According to r2SCAN, BaMg2FeH8 (P-3m1) (at 300 K) has a four-phonon scattering as a percentage of all scattering of heat-carrying phonons of 13 and a percentage contribution of tunneling to thermal conductivity of 5.

At the r2SCAN+U level, CeH2CP2O6 (C2/m) (at 600 K) shows a four-phonon scattering as a percentage of all scattering of heat-carrying phonons of 16 and a percentage contribution of tunneling to thermal conductivity of 18.